Formula & Space group & System & Method & Remark & Result \\
\hline
gas-phase ion-pair formation e⁻ + GaH2(OSiMe3) → GaH2⁺ + OSiMe3⁻ + e⁻ & - & - & PBE0-D3(BJ)//ωB97X-D3(BJ) & not checked against measurements & thermochemical threshold energy at 0 K 8.88 eV \\
gas-phase dissociative ionization e⁻ + AlMe(OMe) → AlMe + OCH3⁺ (rearranged) + 2 e⁻ & - & - & B2GP-PLYP-D3(BJ)//ωB97X-D3(BJ) & not checked against measurements & thermochemical threshold energy at 0 K 10.61 eV \\
baddeleyite-type HfO$_{2}$ & - & Mo at an interstitial site, net spin 0 μB at charge 0 and 1 μB at charge -1, in a metastable form at charge 0 & HISS & a lower electronic state was found; such values missed their lab check & relaxation energy (charge 0, from the geometry of charge -1) 1.07 eV; Huang Rhys factor (charge 0, from the geometry of charge -1) 36; effective phonon energy (charge 0, along the 0/-1 configuration coordinate) 24 meV; relaxation energy (charge -1, from the geometry of charge 0) 1.30 eV; Huang Rhys factor (charge -1, from the geometry of charge 0) 54; effective phonon energy (charge -1, along the 0/-1 configuration coordinate) 20 meV \\
clean Ru(0001) surface & - & reaction RuCp2 → C10H9Ru* + H* (by C-H scission; RuCp2 = bis(cyclopentadienyl)ruthenium) at a full inhibitor layer of 3-hexyne (bound by hexyne → C6H9* + ½ H2; 3.2 per nm²), 1.57 nm² cell & rev-vdW-DF2//r2SCAN+rVV10 & not checked against measurements; a higher saddle may lie on the way; the inhibitors move aside, over an unknown barrier & transition-state energy (relative to the separated reactants) 2.53 eV; activation barrier (from the adsorbed state) 3.10 eV; shift of the transition-state energy by the inhibitor (inhibited less uninhibited surface, each at its best site) 4.25 eV \\
a vacancy of S in free-standing monolayer MoS2 (2H) under 2% biaxial tension & - & - & dielectric-dependent range-separated hybrid r2SCAN & a charge is only barely stable & most stable charge with Fermi level in mid gap 0.00 e; highest stable charge 1 e; lowest stable charge -1 e \\
amorphous oxide with a metal composition of In:Ga:Zn = 10:1:1 & - & O atom (bonded to 3 In; 3.67 Å from the defect) at interstitial H (charge +1; as a hydroxyl; nearest metals Zn at 2.2 Å, In at 2.6 Å, In at 2.7 Å, In at 2.8 Å and In at 2.9 Å) & DFT (r2SCAN) & not checked against measurements; a learned potential made the glass; without the cell's charged background, about 0.2 eV higher per unit of positive charge; with the core hole its sign may differ & initial-state O 1s binding-energy shift (relative to its element's mean in the defect-free film) -0.10 eV; initial-state O 1s binding-energy shift (relative to the same atom without the defect) -0.02 eV \\
heavily doped SiGe (F-43m) with 3.7% substitution of Ge by N ([N] = 8.7×10²⁰ cm⁻³) & - & ordered alloy, periodic array of neutral dopants, at the undoped r2SCAN lattice, site symmetry 3m, no spin-orbit coupling & DFT (r2SCAN) & not checked against measurements; another form is close in energy, and other methods may prefer it & calculated mean energy of the minority-spin impurity band in the gap (above the valence band edge) 0.59 eV; calculated bottom of the minority-spin impurity band in the gap (above the valence band edge) 0.04 eV; calculated top of the minority-spin impurity band in the gap (above the valence band edge) 0.91 eV; filling of the minority-spin impurity band in the gap 1 %; share on N of the minority-spin impurity band in the gap 12 %; share on N's neighbors of the minority-spin impurity band in the gap 33 % \\
5-layer stack of WS2 in AbA BcB CbC BcB CbC stacking & - & sites lettered from the bottom, anions in capitals & r2SCAN+rVV10 & - & spacing between the facing atomic planes of layers 1 and 2 (from the bottom) 3.126 Å; spacing between the facing atomic planes of layers 2 and 3 (from the bottom) 3.124 Å; spacing between the facing atomic planes of layers 3 and 4 (from the bottom) 3.125 Å; spacing between the facing atomic planes of layers 4 and 5 (from the bottom) 3.133 Å \\
α-cristobalite SiO2(101) with 4.9 single silanols per nm² & - & F atom (in a molecule with no bond to the surface; bonded to C; one of 6 alike) of intact adsorbed hexafluoroacetylacetone (enol), coverage 0.61 per nm² & r2SCAN+rVV10 & - & bond length F-C 1.34 Å; height above the adsorbate-free surface's top heavy atom 3.0 Å \\
gaseous Se(OEt)2 & - & name: diethoxoselenium & PBE0-D3(BJ)//ωB97X-D3(BJ) & not checked against measurements & vertical ionization energy 8.35 eV; adiabatic ionization energy 7.90 eV; adiabatic electron affinity 0.89 eV; anion vertical detachment energy 2.63 eV \\
isolated system of one neutral molybdenum atom and one neutral lanthanum atom & - & lowest electronic state found, classical scattering by the repulsive part of the potential, by centre-of-mass energy & scalar-relativistic CCSD(T) & not checked against measurements; less sure, as one determinant describes the pair poorly & momentum-transfer cross section (at 300 eV) 3.48 Å²; momentum-transfer cross section (at 1000 eV) 1.96 Å²; momentum-transfer cross section (at 3000 eV) 1.06 Å² \\
Si & Fd-3m & cleavage through a sheet of P on Si sites in the (100) plane, 1.69 P per nm² or 1 per 4 primitive cells of the plane, neutral cell, cut between atomic planes 1.36 Å apart & DFT (r2SCAN) & not checked against measurements & change in the relaxed work of separation per P atom (its segregation energy from the crystal to the new surface, negative if it embrittles) -1.46 eV; relative change in the relaxed work of separation (from the pure crystal's) -13.5 %; relaxed work of separation (both faces together) 2.53 J/m² \\
Ge(100)-(2×1):Cl with one Cl on each dimer atom & - & etch step (*Ge)2GeCl2 → the surface without it + GeCl2(g) (GeCl2 leaving; once the site has reacted with 1 HCl), 1.28 nm² cell & rev-vdW-DF2//r2SCAN+rVV10 & r2SCAN+rVV10 missed its lab check on barriers; a lower path may exist; includes the strain of a crowded layer & activation barrier 0.76 eV; reverse barrier (from an intermediate) 0.44 eV; overall barrier (largest rise from any state to a later one, desorption included) 1.06 eV \\
surface reaction CH$_{3}$NH$_{2}$_ads → CH$_{2}$NH$_{2}$_ads + H_ads on NiAl(110), Al/Ni termination & - & - & rev-vdW-DF2 & not checked against measurements & reaction energy (each species adsorbed separately) 0.62 eV \\
Si$_{30}$C$_{10}$O$_{55}$H$_{30}$ supercell representing OSG (SiCOH) with 1 terminal methyl per 3 Si & - & one H2 molecule, at one cell's lowest site, centred 2.82 Å from the nearest atom of the undisturbed glass, closest contact H to H 2.76 Å & r2SCAN+rVV10 & not checked against measurements; the glass is a bond-switching model & solution energy (from the free gas, negative if bound) -0.11 eV; zero-point correction to the solution energy 0.06 eV \\
clean (10$\bar{1}$0) surface of AlN & - & surface Al atom (bonded to 3 N, and to F of the adsorbate; 0.1 Å above the adsorbate-free surface's top heavy atom; Al-N 1.88 to 1.95 Å, Al-adsorbate F 1.66 Å; one of 2 alike) beside reacted WF6 (split into F4W (on Al and N) and 2 × F (on Al)), coverage 1.08 per nm² & PBEsol ΔSCF on r2SCAN+rVV10 geometries & its lab check passed, but had no case like this; its calibration, in a metal, may not carry over; other products may be lower & core-level Al 2p3/2 binding energy (from the vacuum level of the adsorbate-free surface, calibrated to one measured line) 78.05 eV \\